Within DFT (LDA), an NbOI2-type monolayer of TaOBrI (Br and I on alternate bridges, with the metals paired across Br) (relaxed from a polar start) (remark: the same calculation in r2SCAN+rVV10 missed its lab check; it has no polar well) is found to have a δM along the M–O chain axis of 0.000 angstrom. an NbOI2-type monolayer of NbOClBr (Cl and Br on alternate bridges, with the metals paired across Cl) (relaxed from a polar start) was studied in DFT (PBEsol) (remark: the same calculation in r2SCAN+rVV10 missed its lab check), where its δM along the M–O chain axis equals 0.107 angstrom. Within DFT (PBEsol), a two-dimensional HfOBr2 monolayer with the NbOI2-type lattice (optimized after seeding polar displacements) (remark: the same calculation in r2SCAN+rVV10 missed its lab check; it has no polar well) is found to have a δM along the M–O chain axis of 0.000 angstrom.